First-principles data

Task: estimate the GW (G0W0 from HSE06) result for cotunnite (lead chloride) (strained +1.5% in shear between [010] and [100]).
Answer: computed direct gap Eg,dir 5.813 eV
In experiments on unstrained PbCl2 (orthorhombic, Pnma), the band gap is 4.86 eV (5 K, from n=1 and n=2 excitons, assumed hydrogenic, exciton series).

Q: What does TPSS give for W2Mo2CrN5 in #156 (-0.75% [0001] uniaxial strain)?
A: The DOS within ~0.2 eV of EF is 0.669 states/eV per atom.

Task: estimate the OFR2 result for Cu5Sn in #12.
Answer: DOS within ~0.2 eV of EF 0.270 states/eV per atom

Q: What does DFT-LDA give for HfVS3Te in P3m1?
A: The net spin moment is 0.18 μB/atom.

Q: What does hybrid DFT (HSE06) give for HfNi2Zn in #123?
A: The elastic-constant Debye temperature TD is 315.9 K.

Q: What does DFT-LDA give for TaMnPd6 in #123 (under an applied pressure of 15 GPa)?
A: The mean atomic volume is 13.5 Å³ per atom.

Task: estimate the DFT (PBEsol) result for HgAlSbSe in #160.
Answer: Voigt–Reuss–Hill shear modulus 21.60 GPa, aggregate Young's modulus Y (VRH) 56.71 GPa, single-crystal elastic constant C11 81.10 GPa, single-crystal elastic constant C12 34.18 GPa, single-crystal elastic constant C13 32.49 GPa and single-crystal elastic constant C33 95.73 GPa

Q: What does PET-OMAD-S (machine-learned potential) give for LuCdSn2 in #129?
A: The Voigt–Reuss–Hill shear modulus is 26.18 GPa, the aggregate Young's modulus Y (VRH) is 69.39 GPa, the single-crystal elastic constant C11 is 94.33 GPa, the single-crystal elastic constant C12 is 65.53 GPa, the single-crystal elastic constant C13 is 46.67 GPa and the single-crystal elastic constant C33 is 91.61 GPa.

Q: What does HSE03 give for Sr3PbO4 in #221?
A: The computed direct gap Eg,dir is 2.034 eV and the directional harmonic mean hole mass ⟨1/mh*⟩⁻¹ is 0.177 m_0.

Q: What does vdW-DF-cx give for HfZrSe2Te2 in #164?
A: The DOS within ~0.4 eV of EF is 0.237 states/eV per atom.

Task: estimate the DFT (PBEsol) result for Mg2LaTaO6 in #148 (under an applied pressure of 5 GPa).
Answer: median energy of optical transitions 8.052 eV

Task: estimate the DFT (r2SCAN) result for cubic potassium hexachlororhenate (-1.5% [001] uniaxial strain) (remark: not the ground state).
Answer: maximum spin magnetic moment on a single atom 2.486 μB, strain energy 0.439 meV per atom and σ (uniaxial, tension positive) -0.279 GPa
As measured, unstrained K2ReCl6 (Fm-3m) has an ordered moment of 2.6 μB (for Re, 4.2 K).